Calculated properties

DFT (LDA) predicts that a slab cut parallel to the (110) plane of CoFe (approx. thickness 12 Å, Ti instead of the outermost Fe) has a mean distance to the nearest neighbour of 2.368 Å, a height between the outermost atoms of 10.24 Å and a distance from a replaced site to the nearest atom of the rest of the film of 2.421 Å.